Calculated properties

rev-vdW-DF2 run on CH3CHCHC(CH3)O(a) → CH3CCHC(CH3)O(a) + H(a) on CoSi2(110)-Co/Si finished: length of the breaking C-H bond in the transition state = 1.73 Å, imaginary frequency of the transition state (magnitude, rigid slab) = 668 cm^-1, net adsorbate charge at the transition state from Bader analysis = -1.64 e, ΔE_ZPE‡ for the forward reaction = -0.14 eV
rev-vdW-DF2 run on CH3CH2CH2C(ads) → CH3CH2CHC(ads) + H(ads) on HfSi(210) (Si termination, b < c < a setting) finished: length of the breaking C-H bond in the transition state = 1.67 Å, imaginary frequency of the transition state (magnitude, rigid slab) = 941 cm^-1, net adsorbate charge at the transition state from Bader analysis = -1.66 e, ΔE_ZPE‡ for the forward reaction = -0.15 eV
rev-vdW-DF2 run on the reaction CH3CHCH2* → CH2CHCH2* + H* on Ir(100) finished: length of the breaking C-H bond in the transition state = 1.44 Å, imaginary frequency of the transition state (magnitude, rigid slab) = 812 cm^-1, net adsorbate charge at the transition state from Bader analysis = -0.07 e, ΔE_ZPE‡ for the forward reaction = -0.13 eV
rev-vdW-DF2 run on H abstraction from CH3OH* forming CH2OH* and H* on Rh(111) functionalized with 1.3 acac per nm², 1.57 nm² cell, acac: acetylacetonate finished: length of the breaking C-H bond in the transition state = 1.50 Å, imaginary frequency of the transition state (magnitude, rigid slab) = 860 cm^-1, net adsorbate charge at the transition state from Bader analysis = 0.07 e, ΔE_ZPE‡ for the forward reaction = -0.15 eV
rev-vdW-DF2 run on CH2CHCHCO(a) → CH2CCHCO(a) + H(a) on RuAl(110)-Al/Ru finished: length of the breaking C-H bond in the transition state = 1.49 Å, imaginary frequency of the transition state (magnitude, rigid slab) = 671 cm^-1, net adsorbate charge at the transition state from Bader analysis = -1.14 e, ΔE_ZPE‡ for the forward reaction = -0.16 eV
rev-vdW-DF2 run on decomposition of C2H2* to CHC* and H* on the Sc/Si-terminated (010) surface of ScSi indexed with c < a < b finished: length of the breaking C-H bond in the transition state = 1.70 Å, imaginary frequency of the transition state (magnitude, rigid slab) = 809 cm^-1, net adsorbate charge at the transition state from Bader analysis = -2.18 e, ΔE_ZPE‡ for the forward reaction = -0.20 eV
rev-vdW-DF2 run on reaction cyclo[C(CH2CH3)CH2CH2CHCH]* → EtCpH* + H* on Al-terminated Ni2Al3(10-11), EtCpH: 1-ethylcyclopentadiene finished: length of the breaking C-H bond in the transition state = 1.94 Å, imaginary frequency of the transition state (magnitude, rigid slab) = 291 cm^-1, net adsorbate charge at the transition state from Bader analysis = -2.10 e, ΔE_ZPE‡ for the forward reaction = -0.15 eV
rev-vdW-DF2 run on HCOOH* dissociation to COOH* + H* on C2H5/Ru(10-15) with 5.9 C2H5 species/nm², periodic surface cell of 1.35 square nanometres (remark: the layer has a lower arrangement that the search missed; the search may have missed a lower arrangement of the layer) finished: length of the breaking C-H bond in the transition state = 1.34 Å, imaginary frequency of the transition state (magnitude, rigid slab) = 336 cm^-1, net adsorbate charge at the transition state from Bader analysis = -0.52 e, ΔE_ZPE‡ for the forward reaction = -0.10 eV
rev-vdW-DF2 run on reaction MoH2Cp2* → MoH2(cyclo[CCHCHCHCH])(Cp)* + H* on Mo(321) precovered with 10.8 NH per nm², periodic surface cell of 1.67 square nanometres finished: length of the breaking C-H bond in the transition state = 1.49 Å, imaginary frequency of the transition state (magnitude, rigid slab) = 807 cm^-1, net adsorbate charge at the transition state from Bader analysis = -1.78 e, ΔE_ZPE‡ for the forward reaction = -0.35 eV
rev-vdW-DF2 run on the reaction CH3* → CH2* + H* on Al/Ir-terminated IrAl(110) precovered with 7.8 CH3 per nm², 1.02 nm² cell finished: length of the breaking C-H bond in the transition state = 1.58 Å, imaginary frequency of the transition state (magnitude, rigid slab) = 728 cm^-1, net adsorbate charge at the transition state from Bader analysis = -0.72 e, ΔE_ZPE‡ for the forward reaction = -0.19 eV
rev-vdW-DF2 run on CH3CC(ads) → CH2CC(ads) + H(ads) on Si-terminated Mo5Si3(110) (remark: the barrier may be too low, as DFT didn't follow the whole path) finished: length of the breaking C-H bond in the transition state = 1.62 Å, imaginary frequency of the transition state (magnitude, rigid slab) = 556 cm^-1, net adsorbate charge at the transition state from Bader analysis = -1.67 e, ΔE_ZPE‡ for the forward reaction = -0.12 eV
rev-vdW-DF2 run on reaction Cu(hfac)(vtms)* → Cu(CF3C(O)CC(CF3)O)(vtms)* + H* on Al-terminated θ-CuAl2(001) precovered with 1.6 CH3CH(CH2)CH3 per nm², 1.83 nm² cell, hfac: hexafluoroacetylacetonate, vtms: vinyltrimethylsilane, SiC5H12 (remark: the layer has a lower arrangement that the search missed) finished: length of the breaking C-H bond in the transition state = 1.76 Å, imaginary frequency of the transition state (magnitude, rigid slab) = 1071 cm^-1, net adsorbate charge at the transition state from Bader analysis = -3.53 e, ΔE_ZPE‡ for the forward reaction = -0.24 eV
rev-vdW-DF2 run on reaction TiCp2* → Ti(cyclo[CCHCHCHCH])(Cp)* + H* on Si-terminated TiSi(210) (axes b < c < a) finished: length of the breaking C-H bond in the transition state = 1.61 Å, imaginary frequency of the transition state (magnitude, rigid slab) = 951 cm^-1, net adsorbate charge at the transition state from Bader analysis = -0.21 e, ΔE_ZPE‡ for the forward reaction = -0.17 eV
rev-vdW-DF2 run on reaction W((CH3)3CN)2(N(CH3)2)2* → W((CH3)3CN)2(CH3NCH2)(N(CH3)2)* + H* on Si-terminated tetragonal WSi2(112) finished: length of the breaking C-H bond in the transition state = 1.80 Å, imaginary frequency of the transition state (magnitude, rigid slab) = 680 cm^-1, net adsorbate charge at the transition state from Bader analysis = -1.14 e
rev-vdW-DF2 run on CH2CHCC* → CHCHCC* + H* on the Si/Ti-terminated C54-TiSi2(131) surface (lattice parameters a < b < c) finished: length of the breaking C-H bond in the transition state = 1.53 Å, imaginary frequency of the transition state (magnitude, rigid slab) = 812 cm^-1, net adsorbate charge at the transition state from Bader analysis = -2.98 e, ΔE_ZPE‡ for the forward reaction = -0.14 eV
rev-vdW-DF2 run on surface reaction CH3N(CH2)CH2_ads → CH2N(CH2)CH2_ads + H_ads on single-crystal Pt(111) finished: length of the breaking C-H bond in the transition state = 1.52 Å, imaginary frequency of the transition state (magnitude, rigid slab) = 954 cm^-1, net adsorbate charge at the transition state from Bader analysis = 0.28 e, ΔE_ZPE‡ for the forward reaction = -0.16 eV
rev-vdW-DF2 run on CH3C(CH2)CH3* → CH3C(CH2)CH2* + H* step on the (001) face of Al/Cu-terminated η2-CuAl, indexed with b < c < a finished: length of the breaking C-H bond in the transition state = 1.64 Å, imaginary frequency of the transition state (magnitude, rigid slab) = 753 cm^-1, net adsorbate charge at the transition state from Bader analysis = -0.95 e, ΔE_ZPE‡ for the forward reaction = -0.17 eV
rev-vdW-DF2 run on reaction Co(tmeda)Cl2* → Co(CH3N(CH3)CH2CHN(CH3)CH3)Cl2* + H* on Co(0001), tmeda: tetramethylethylenediamine (remark: the barrier may be far too high, as the path may not begin at the reactant's lowest pose; it probably has a faster way to split; further bonds break past the saddle) finished: length of the breaking C-H bond in the transition state = 1.56 Å, imaginary frequency of the transition state (magnitude, rigid slab) = 844 cm^-1, net adsorbate charge at the transition state from Bader analysis = -0.46 e, ΔE_ZPE‡ for the forward reaction = -0.21 eV
rev-vdW-DF2 run on reaction Co(Me-amd)2* → Co(CH3NC(CH3)NCH2)(Me-amd)* + H* on Co/Si-terminated CoSi(100) precovered with 20.5 Co per nm², 1.56 nm² cell, Me-amd: N,N'-dimethylacetamidinate finished: length of the breaking C-H bond in the transition state = 1.44 Å, imaginary frequency of the transition state (magnitude, rigid slab) = 880 cm^-1, net adsorbate charge at the transition state from Bader analysis = -0.64 e, ΔE_ZPE‡ for the forward reaction = -0.16 eV
rev-vdW-DF2 run on the reaction Ni(dmap)2* → Ni(CH3N(CH3)CH2C(CH3)O)(dmap)* + H* on Ni/Si-terminated NiSi(111) precovered with 2.6 Si per nm², 1.54 nm² cell, dmap: 1-dimethylamino-2-propoxide (remark: the barrier may be too high, as the path starts above the reactants' lowest state) finished: length of the breaking C-H bond in the transition state = 1.70 Å, imaginary frequency of the transition state (magnitude, rigid slab) = 136 cm^-1, net adsorbate charge at the transition state from Bader analysis = 0.01 e, ΔE_ZPE‡ for the forward reaction = -0.17 eV